[HSEsol] Ca5PdAu4, (110) film, about 8 Å thick, with Ag for the outermost Au: calculated energy band gap = 0.00 eV
[rev-vdW-DF2] InVCGe (R3m), 2D sheet, 2-layer-thick film: density of electronic states g(E) within roughly 0.2 eV on either side of the Fermi level = 0.413 states/eV per atom